Calculated properties

Formula & System & Functional & Remark & Bond length Cl-Al [Å] & Height above the adsorbate-free surface's top heavy atom [Å] \\
\hline
amorphous HfO$_{2}$ bearing 6.7 fluorine atoms per square nanometer & Cl atom (bonded to Al) of intact adsorbed AlCl3, coverage 0.84 per nm² & r2SCAN+rVV10 & one small patch, and a learned potential made the glass; the surface is metastable, as it has a lower form & 2.08 & 0.5 \\